formula; symmetry; theory; remark; formation energy referenced to the C2/m phases of MgPb4Se5 and MgSn4Se5 [meV per atom]
MgSn2Pb2Se5; Cm, monoclinic; SCAN+rVV10; doubtful: it includes the strain energy of another functional's geometry; -1.825
MgSnPb3Se5; Cm, monoclinic; r²SCANh; doubtful: it includes the strain energy of another functional's geometry; -1.504